| formula | system | functional | remark | zero-point correction to the activation barrier [eV] | zero-point correction to the reaction energy to the separated products [eV] |
|---|---|---|---|---|---|
| amorphous SiO$_2$ with 4.1 × 10¹⁴ OH groups/cm² | reaction O-H* + O-B(OEt)2* → (O)2B(OEt)* + EtOH (later ligand exchange; following O-H* + B(OEt)3 → O-B(OEt)2* + EtOH; the grafted B is bonded to one O of the surface), 1.45 nm² cell | r²SCAN+rVV10 | one patch of a glass that a learned potential made | -0.14 | -0.05 |